{"compound": "interstitial O inside the layer in free-standing monolayer 2H-MoS2", "method": "rev-vdW-DF2", "most stable charge with Fermi level in mid gap [e]": 0.00}
{"compound": "SH on P's site in free-standing monolayer phosphorene", "method": "DFT-HSE06", "most stable charge with Fermi level in mid gap [e]": 0.00, "only stable charge [e]": 0.00}
{"compound": "interstitial O inside the layer of free-standing monolayer BiOCl", "method": "r2SCAN+rVV10", "remark": "a further charge may be stable", "most stable charge with Fermi level in mid gap [e]": 0.00}
{"compound": "adatom of S on free-standing pentagonal monolayer PdS₂", "method": "dielectric-dependent range-separated hybrid r2SCAN", "most stable charge with Fermi level in mid gap [e]": 0.00, "only stable charge [e]": 0.00}